Calculated properties

amorphous 3:1:2 indium-gallium-zinc oxide, In atom (bonded to 5 O; to 6 O without the defect; 2.27 Å from the defect) at an O vacancy (charge +2; the missing O was bonded to 2 In and 2 Zn; nearest metals Zn at 1.9 Å, In at 2.2 Å, In at 2.3 Å, Zn at 2.5 Å and In at 3.6 Å) / r2SCAN (remark: such values missed their lab check, which had only other elements; a learned potential made the glass) / quadrupole coupling C_Q of ¹¹⁵In 165 MHz / field-gradient asymmetry η 0.82
amorphous oxide of In and Ga in the atomic ratio 1:1, In atom (bonded to 6 O; 3.69 Å from the defect) at interstitial H (charge +1; as a hydroxyl; nearest metals In at 2.6 Å, Ga at 2.8 Å, In at 2.8 Å, Ga at 3.0 Å and Ga at 3.0 Å) / LAK on r²SCAN geometries (remark: such values missed their lab check, which had only other elements; a learned potential made the glass) / quadrupole coupling C_Q of ¹¹⁵In -217 MHz